1. (101) surface of α-cristobalite SiO2 with 4.9 Q³ silanols per nm², reaction Ta-O-H* + GaMe3 → Ta-O-GaMe2* + CH4 (next cycle's ligand exchange; following O-H* + TaCl5 → O-TaCl4* + HCl and then O-TaCl4* + H2O → O-TaCl3(OH)* + HCl and then O-TaCl3(OH)* + H2O → O-TaCl2(OH)2* + HCl and then O-TaCl2(OH)2* + H2O → O-TaCl(OH)3* + HCl and then O-TaCl(OH)3* + H2O → O-Ta(OH)4* + HCl; the grafted Ta is bonded to one O and one OH of the surface), lateral cell size 1.63 nm²: rev-vdW-DF2//r2SCAN+rVV10 (remark: r2SCAN+rVV10 missed its lab check on barriers; other bonds change too) activation barrier (from the adsorbed state) 0.68 eV, transition-state energy (relative to the separated reactants) -0.18 eV, reverse barrier (from the adsorbed products) 1.61 eV